(101) Ga3Rh2Ru surface [#123], 8.5 Å thick film; r2SCAN+D3(BJ); electronic density of states near the Fermi level (within about 0.2 eV): 0.462 states/eV per atom
SiO2 [#182], Be incorporated on the Si sublattice, sublattice concentration 1/12; r2SCAN+rVV10 (remark: doubtful: the cell's symmetry or starting geometry may have kept it from a lower structure); energy of substitution: 6.69 eV
K2MgSnTe4 [I-42m], (100) surface, 12.8 Å film; PBEsol+D3(BJ) (remark: doubtful: it includes the strain energy of another functional's geometry); γ_surf: 0.46 J/m2
Mo3Al2C [P4132], Cr substituting for Mo, 1 in 12; MACE-MPA-0 (machine-learned potential); energy of substitution: 0.01 eV
CuAlI4 [I-4], Si substituting for Al, 1 in 5; AM05; total magnetization of the cell: 0.998 μ_B; maximum site-projected spin moment: 0.180 μ_B
ScBaB2O6 [#148], neutral Sc self-interstitial, pure-element reservoirs, 30-atom supercell; MACE-MPA-0 (machine-learned potential); defect formation energy: -7.60 eV
Zr6IrCu5 [Cmmm], (010) surface, 20.4 Å film; r2SCAN meta-GGA; average nearest-neighbor distance ⟨dNN⟩: 2.722 Å; geometric slab thickness excluding atomic radii: 18.52 Å; smallest interatomic separation: 2.670 Å
B4PAsSb2 [R3m], (11-20) surface, 5.2 Å film; DFT (PBEsol); γ_surf: 1.34 J/m2
YHSe2 [#11], atomically thin sheet, 2-layer-thick film; rVV10; conduction band minimum below the vacuum level: 4.37 eV
(100) Pd8SbSe2 surface [#12], 7.0 Å thick film; r2SCAN+SOC (remark: doubtful: it includes the strain energy of another functional's geometry); γ_surf: 0.58 J/m2
Co6WNb [#25]; DFT (PBEsol); net spin moment: 0.31 μ_B/atom
Sn4CuRu [#69], Cd incorporated on the Sn sublattice, sublattice concentration 1/16; r2SCAN+rVV10; electronic density of states near the Fermi level (within about 0.4 eV): 0.391 states/eV per atom
NiCaRb2F6 [#225], Ga incorporated on the Ni sublattice, sublattice concentration 1/4; PBEsol+DMFT; largest long-lived d-shell local moment in the paramagnetic state: 1.954 μ_B; max. instantaneous d moment: 1.966 μ_B
V2ZnN [R-3m], (11-20) surface, 4.3 Å film; SG4 (remark: doubtful: it includes the strain energy of another functional's geometry); γ_surf: 2.55 J/m2
(10-10) Ag6La2Ca surface [#191], 21.4 Å thick film; DFT (PBEsol); electronic density of states near the Fermi level (within about 0.2 eV): 0.714 states/eV per atom
B2 AlCo [#221], Zn incorporated on the Co sublattice, sublattice concentration 1/16; DFT-LDA (remark: doubtful: it includes the strain energy of another functional's geometry); energy of substitution: 1.78 eV
GeSe2 [C2/m], Bi substituting for Se, 1 in 24; DFT-LDA (remark: doubtful: it includes the strain energy of another functional's geometry); energy of substitution: 1.17 eV
ordered YTe0.5S0.5 [#160], P incorporated on the Te sublattice, sublattice concentration 1/13; r2SCAN meta-GGA (remark: doubtful: the average over energy may be far from the value at the Fermi level itself, and can even change the other way); electronic density of states near the Fermi level (within about 0.4 eV): 0.217 states/eV per atom
Ni2Pd2Pt4FeMn11 [#107]; DFT (PBEsol) (remark: doubtful); ρ: 11.18 g/cm3; average nearest-neighbor distance ⟨dNN⟩: 2.552 Å; lattice parameter along the a axis: 3.982 Å; unit-cell edge length c: 33.18 Å; average distance d_avg from Fe to the 12 nearest atoms: 2.583 Å; average distance d_avg from Mn to the 12 nearest atoms: 2.660 Å
Cu2LiNa2FrP2 [#12]; sX-LDA; calculated energy band gap: 1.20 eV
(11-20) Ti4SiC2As surface [#187], 4.6 Å thick film; r2SCAN meta-GGA; electron work function: 3.76 eV
In2SeS [P63mc], Al substituting for In (site 1 of 4), 1 in 24; SevenNet-0 (machine-learned potential) (remark: doubtful: it includes the strain energy of another functional's geometry); energy of substitution: -0.47 eV
K2MgGeS4 [C2], (100) surface, 3.5 Å film; r2SCAN meta-GGA; conduction band minimum below the vacuum level: 3.11 eV
(100) AlPt2Mg surface [#139], 10.2 Å thick film; vdW-DF3-opt2; electron work function: 4.65 eV